Computed values

- NbMn2P12 [No. 15]: DFT (r2SCAN) Neel temperature 41 K, mean field temperature 95 K, Curie Weiss temperature -96 K, magnon bandwidth 69 meV, fastest magnon speed 54 km/s, slowest magnon speed 13 km/s
- KGdPo2 [No. 166]: r2SCAN+rVV10 energy above hull 0.0 meV/atom, cohesive energy 3.89 eV/atom, density 6.73 g/cm³, formation energy with spin-orbit coupling -1.263 eV/atom
- MgCo6GaC2 [No. 225]: DFT (r2SCAN) (remark: metallic, and in good metals electrons carry most of the heat) bulk over shear modulus 2.09, longitudinal sound speed 6.73 km/s, transverse sound speed 3.64 km/s, mean sound speed 4.06 km/s, Debye temperature 552 K, minimum lattice thermal conductivity 1.6 W/(m K)
- LiY2FeO6 [No. 148]: r2SCAN+U electron density of states mass 6.8 m_e, effective density of conduction states at 300 K 4.5e+20 per cm³, distance to the next conduction band of its spin 0.07 eV, hole mass 1.4 m_e, hole density of states mass 1.6 m_e, effective density of valence states at 300 K 5.1e+19 per cm³